| Crystal | Space group | Functional | Formation energy per atom [eV per atom] | measured |
|---|---|---|---|---|
| Cr₂F₁₄Mg₂Na | C2/m, #12 | r²SCAN+U | -2.96 | - |
| BCo₂Ga | Amm2, #38 | r²SCAN | -0.13 | - |
| CoO (cobaltous oxide) | P4₂/mmc, #131 | r²SCAN+U | -1.14 | CoO (cubic, Fm-3m): formation enthalpy = -237.9 kJ/mol (298.15 K) |
| Ge₄Li₈Mn₃O₁₅ | Cm, #8 | r²SCAN+U | -2.14 | - |
| CoHfSnO6 | P21212 | r²SCAN+U+rVV10 | -2.21 | - |
| Ba₃Hf₂O₁₂Re₂Sr | Pn3̄m, #224 | r²SCAN | -2.98 | - |
| Bi₂CaO₆Si | Cc, #9 | r²SCAN | -2.27 | - |
| MoNi₂O₄ | Fd3̄m, #227 | r²SCAN+U | -1.47 | - |